Computed values

Ni7GaSb2As2 (I4/mmm) | r²SCAN | Ni 3d partial density of states at the Fermi level per eV per Ni atom: 0.31 | Ga 4s partial density of states at the Fermi level per eV per Ga atom: 0.050 | Ga 4p partial density of states at the Fermi level per eV per Ga atom: 0.099 | Sb 5s partial density of states at the Fermi level per eV per Sb atom: 0.070 | Sb 5p partial density of states at the Fermi level per eV per Sb atom: 0.34 | As 4s partial density of states at the Fermi level per eV per As atom: 0.011